With optB86b-vdW, we obtain for an AlS monolayer with the GaSe structure on polar monolayer Ga2S3 with the α-In2Se3 structure (supercell of 1×1 on 1×1, strained polar layer, polarization toward the GaSe-type AlS that contacts its fourfold-coordinated face) (remark: not checked against measurements) a conduction band offset (GaSe-type AlS's edge minus the polar layer's) of -0.648 eV and a conduction band edge of GaSe-type AlS relative to the vacuum below the polar layer of -5.750 eV.